First-principles data

- Fe5IrCo8 (space group Amm2): DFT (r2SCAN) average nearest-neighbor distance around Fe (CN = 12) 2.572 Å
- FePtCo2Mn8 (space group Pm): DFT-PBEsol (remark: doubtful) average nearest-neighbor distance around Fe (CN = 12) 2.478 Å, average nearest-neighbor distance around Pt (CN = 12) 2.530 Å
- Ir3Fe2Ni2 (space group Cmcm): DFT-PBEsol average nearest-neighbor distance around Fe (CN = 12) 2.565 Å
- Ir6Fe3Ni5 (space group Amm2): DFT-PBEsol average nearest-neighbor distance around Fe (CN = 12) 2.564 Å
- Fe2Pt2Ni7 (space group C2/m): DFT (r2SCAN) average nearest-neighbor distance around Fe (CN = 12) 2.512 Å
- Nb2MnFe2Al (space group Cmcm): DFT (r2SCAN) average nearest-neighbor distance around Fe (CN = 12) 2.663 Å
- Nb2Mn2FeAl (space group Cmcm): DFT (r2SCAN) average nearest-neighbor distance around Fe (CN = 12) 2.673 Å